Computed values

At the r2SCAN level, Ba8Bi6O21 (space group P-1) shows a D_calc of 7.57 g cm⁻³, an energy relative to competing phases of 4 meV atom⁻¹, a cohesion energy of 4.62 eV per atom and a DOS(EF) of 0.11 per eV per atom.

At the r2SCAN level, NaLiYScSeS3 (space group R3m) shows a bulk modulus B0 of 51 GPa.

At the r2SCAN level, wurtzite BeSe (space group P63mc) shows a D_calc of 4.23 g cm⁻³, an energy relative to competing phases of 7 meV atom⁻¹ and a cohesion energy of 4.10 eV per atom. Experimentally, BeSe (F-43m) has a cohesive energy of 725 kJ/mol (heats of formation). Experimentally, BeSe (sphalerite, F-43m) has a density of 4.315 g/cm³.

According to r2SCAN, Ba2TlBi2 (space group Immm) has a volume per atom of 40 Å³/atom.

At the r2SCAN level, MgHfSb2O8 (space group Immm) shows a shear modulus of 102 GPa and an elastic modulus of 259 GPa.

At the AMSET without the carriers' screening of phonons (r2SCAN's bands fitted to HSE06's, with spin-orbit coupling) level, monoclinic barium bismuthate (space group C2/m) (temperature: 900, bands: hse06, carriers: holes, doping: 19) shows a hole mobility at 900 K (AMSET) of 7 cm²/(V s), a hole drift mobility along the second-best axis at T = 900 K from AMSET of 8 cm²/(V s), a relative contribution of polar optical phonons to hole scattering in the pure crystal at 900 K of 89 %, a hole POP scattering rate at 900 K (undoped crystal) of 387.3 per ps, a μp from AMSET at 900 K and 10¹⁹ holes/cm³ of 7 cm²/(V s) and a σ (p = 10¹⁹ cm⁻³, 900 K, AMSET) of 14 S/cm.

At the PBE0 level, NaScTi2O6 (space group R-3) shows a volume per atom of 13 Å³/atom.

At the HSE06 level, CuAuSiSe3 (space group Cc) shows a theoretical smallest direct gap of 2.36 eV.